DFT results

Q: What does SevenNet-l3i5 (machine-learned potential) give for BaPbZrNbO6 (space group F-43m)?
A: The formation energy is -2.56 eV/atom.

Task: estimate the LAK result for the tin tungsten oxide SnWO$_5$ (space group Pmm2) (remark: doubtful: it includes the strain energy of another functional's geometry).
Answer: formation energy -2.01 eV/atom

Q: What does PBE give for the scandium aluminum nitride Sc$_5$Al$_3$N$_8$ (space group P2/m) (ordering with Pm symmetry, 54% of pairs unlike)?
A: The formation energy is -1.52 eV/atom.

Task: estimate the PBE+U result for Eu2Au6Al3 (space group R-3c).
Answer: formation energy -0.66 eV/atom

Q: What does LDA give for Cd3CSe (space group Pmmm) (remark: doubtful: it includes the strain energy of another functional's geometry)?
A: The formation energy is 0.57 eV/atom.

Q: What does PET-MAD-S 1.6 (machine-learned potential) give for NbC (space group P63/mmc)?
A: The formation energy is -0.62 eV/atom.
Measurements on NbC (cubic, Fm-3m) find a formation enthalpy of -138.1 kJ/mol (298 K).

Q: What does PBE+D3(BJ) give for Al3Ga3N4P2 (space group Amm2)?
A: The formation energy is -0.31 eV/atom.

Q: What does WC give for the gold nickel antimonide Au$_2$Ni$_3$Sb$_2$ (space group Cm) (remark: doubtful: it includes the strain energy of another functional's geometry)?
A: The formation energy is -0.09 eV/atom.

Task: estimate the LDA result for the silver bismuth fluoride AgBiF$_4$ (space group Cmmm).
Answer: formation energy -1.93 eV/atom

Task: estimate the r2SCAN+D3(BJ)-ATM result for the zinc tin fluoride ZnSnF$_6$ (space group Pm) (remark: doubtful: it includes the strain energy of another functional's geometry).
Answer: formation energy -2.53 eV/atom

Task: estimate the r2SCAN result for Ge$_2$HfO$_6$Zr (space group P4mm).
Answer: formation energy -2.48 eV/atom

Q: What does r2SCAN give for OSTa (space group Cmmm)?
A: The formation energy is -1.88 eV/atom.

Q: What does rev-vdW-DF2 give for WMoTe4 (space group P-6m2)?
A: The formation energy is -0.15 eV/atom.

Q: What does PBEsol give for the Ag-Cu-Al compound AgCuAl (space group R3m)?
A: The formation energy is -0.05 eV/atom.

Task: estimate the SevenNet-0 (machine-learned potential) result for Ge$_5$Si$_4$Sn (space group Imm2).
Answer: formation energy 0.02 eV/atom

Q: What does revPBE+D3(BJ) give for the indium lead sulfide InPbS$_2$ (space group P4/mmm)?
A: The formation energy is -0.59 eV/atom.